rhombohedral In7PAs4Sb2 (space group No. 160) | DFT (PBEsol) | bulk modulus B0 52 GPa
hexagonal Ba2ZnCuP2 (space group No. 187) | DFT (PBEsol) | bulk modulus B0 62 GPa
monoclinic ScBiS2 (space group No. 15) | DFT (PBEsol) | bulk modulus B0 66 GPa
monoclinic Na2HgSiS3Te (space group No. 8) | DFT (PBEsol) | bulk modulus B0 31 GPa
Zr8Co2CuNi (space group P422) | DFT (PBEsol) | bulk modulus B0 128 GPa
ZrSnO4 (space group I41md) | r2SCAN meta-GGA | bulk modulus B0 209 GPa
rhombohedral CsLaTeSe (space group No. 160) | PET-MAD-S 1.6 (machine-learned potential) | bulk modulus B0 28 GPa
tetragonal Li2SrTiO4 (space group No. 121) | BEEF-vdW | bulk modulus B0 75 GPa
In3Ga3S3TeSe2 (space group P31m) | PET-OMat-S+D3(BJ) (machine-learned potential) | bulk modulus B0 28 GPa
tetragonal LaRu2GeP (space group No. 107) | DFT (PBEsol) | bulk modulus B0 139 GPa
cubic Y6LuScO2 (space group No. 225) | SevenNet-l3i5 (machine-learned potential) | bulk modulus B0 75 GPa
cubic La2CuSi (space group No. 225) | MACE-MPA-0 (machine-learned potential) | bulk modulus B0 56 GPa
orthorhombic CoPtNi (space group No. 44) | r2SCAN meta-GGA | bulk modulus B0 228 GPa
Ba2Al7Sn (space group P-4m2) | PET-OMat-S (machine-learned potential) | bulk modulus B0 49 GPa
TaNbC2 (space group R3m) | SevenNet-0 (machine-learned potential) | bulk modulus B0 285 GPa
Cd3Y6Al2In (space group Immm) | DFT (PBEsol) | bulk modulus B0 66 GPa